Computed values

optB88-vdW//rev-vdW-DF2 run on CH3CHCH2(ads) → CH3CHCH(ads) + H(ads) on Al3Sc(111) with mixed Al/Sc termination (remark: not checked against measurements) finished: reaction energy at infinite separation of the adsorbed species = 0.05 eV
PBEsol ΔSCF on r2SCAN+rVV10 geometries run on bare Cu(111) surface, S atom (bonded to H and C, and to Cu of the surface) of intact adsorbed EtSH, coverage = 1.14/nm2 (remark: not checked against measurements) finished: core-level S 2p3/2 binding-energy shift (relative to S bonded to H and C in gaseous EtSH, after adding the adsorbate-free surface's work function) = -0.75 eV
DFT (PBEsol) run on wurtzite GaN with 8.33% Y on the cation sublattice, (0001) film, +2% biaxial strain, one Ga44Y4N48 SQS (remark: not checked against measurements) finished: a-axis length = 3.300 angstrom, lattice parameter c = 5.151 angstrom
ωB97X-D3(BJ) run on gaseous SnHI3⁺, doublet, cation of: hydridotriiodotin finished: zero-point energy E_ZP = 0.245 eV, smallest harmonic wavenumber = 50 cm-1, highest harmonic frequency = 2057 cm-1
transition-state theory on r2SCAN+rVV10 run on amorphous SiO2 surface bearing 4.1 OH groups per nm², reaction O-H* + HfCl4 → O-HfCl3* + HCl at a full inhibitor layer of trimethoxy(phenyl)silane (bound by SiPh(OMe)3 + H* → SiC8H11O2* + CH4O; 2.1 per nm²), less one molecule per cell,, surface cell area 1.45 nm², p = 10 Pa (remark: not checked against measurements; one patch of a glass that a learned potential made; the reference layer relaxed to a lower form; the slab has a lower form; with estimated vibrations) finished: log10 of the net rate per site in s⁻¹ at 150 °C, ignoring competing reactions = 4.2, log10 of the net rate per site in s⁻¹ at 250 °C, ignoring competing reactions = 4.1, log10 of the net rate per site in s⁻¹ at 350 °C, ignoring competing reactions = 4.1
RPBE//rev-vdW-DF2 run on AlClI2(ads) → AlClI(ads) + I(ads) on CoAl(110) with mixed Al/Co termination (remark: an adsorbate has partly split) finished: E_a from the adsorbed reactant = 0.12 eV
ωB97X-D3(BJ) run on gaseous SiFBrI⁺, singlet, cation of: bromofluoroiodosilyl radical finished: zero-point energy E_ZP = 0.158 eV
DD-PBE0 run on O-site F in amorphous In-Zn mixed oxide ([In]:[Zn] = 2:1) (remark: a learned potential made the glass; not checked against measurements; the sites that gave a value needn't be typical) finished: standard deviation over sites of the reaction energy for filling the O vacancy from ½F2 (charge 0 when empty, +1 when filled, Fermi level at the CBM) = 0.59 eV